Calculations on CaMgCu2P2 (01-12) in P-3m1 with r2SCAN+rVV10 yield a work function of 3.61 eV. Calculations on TaO (101) in C2/m with r²SCAN yield a work function of 3.44 eV. With GGA-PBEsol, we obtain for the (11-21) surface of CuSb in P63/mmc a work function of 4.47 eV. With r²SCAN, we obtain for CsRu2Si2 (001) in I4/mmm a work function of 0.97 eV. With r²SCAN, we obtain for the (001) surface of HfSiAs in P4/nmm a work function of 5.12 eV. Calculations on CuIrTe4 (10-1) in P2/m with r2SCAN+rVV10 yield a work function of 5.14 eV. Calculations on Mg4Ir7As6 (211) in Im-3m with r²SCAN yield a work function of 4.14 eV. With r2SCAN+D4, we obtain for 1T-NbS2 (0001) a work function of 5.47 eV. With r²SCAN, we obtain for the (100) surface of La2NS in Fd-3m a work function of 1.80 eV. Calculations on the (100) surface of Ta6Co16Si7 in Fm-3m with r²SCAN yield a work function of 4.67 eV. Calculations on Hf2TiSi2 (221) in P4/mbm with r²SCAN yield a work function of 4.02 eV. With r²SCAN, we obtain for the (105) surface of ZrCo2Si2 in I4/mmm (no spin) a work function of 4.14 eV. Calculations on the (112) surface of TiAl2Si in I-4m2 with r²SCAN yield a work function of 4.22 eV. With r²SCAN, we obtain for Y3Pd4 (11-20) in R-3 a work function of 3.81 eV. Calculations on the (100) surface of Pt2CuB in Immm with r²SCAN yield a work function of 4.87 eV. Calculations on Ta9Nb7C12N6 (2-1-14) in P-31m with r²SCAN yield a work function of 3.61 eV. Calculations on Fe3Pt (110) in Pm-3n with r²SCAN yield a work function of 3.82 eV. With GGA-PBEsol, we obtain for Hf2ReZn (311) in Fm-3m a work function of 3.77 eV. With r²SCAN, we obtain for PaV2Si2C (114) in I4/mmm a work function of 3.24 eV. Calculations on Sc2SiTe (10-14) in R-3m with r²SCAN yield a work function of 4.26 eV. Calculations on EuAg3MgIr3(SO4)8 (100) in C2/m with r²SCAN yield a work function of 6.20 eV. With r²SCAN, we obtain for K3Na3Be4Zn2P6 (001) in C2/m a work function of 1.33 eV. Calculations on Sc2Ti3Ge4 (101) in Pnma with r²SCAN yield a work function of 3.95 eV. With r²SCAN, we obtain for the (111) surface of Pt2PdSi in Pnma a work function of 5.06 eV.